DFT results

At the HSE level, FePdRh(110) in P4/nmm (7.6 Å thin film) shows a computed band gap of 0.00 eV.
At the r²SCAN level, Hf-site Sc (Sc$_{\mathrm{Hf}}$) (site 3 of 3) in C$_6$Hf$_5$Ti in P-3m1 (1 out of 20) shows a density of states within about 0.4 eV of the Fermi level of 0.141 states/eV per atom.
At the LDA level, Ru substituting for Ga in chalcopyrite AgGaS2 in I-42d (1 in 10) shows a computed gap between filled and empty levels of 0.000 eV.
At the LDA level, Pd$_3$SSeTl$_2$ in R3m (remark: doubtful: it includes the strain energy of another functional's geometry) shows an energy of mixing from Pd3Tl2Se2 and Pd3Tl2S2 in the R-3m structure of 0.461 meV/atom.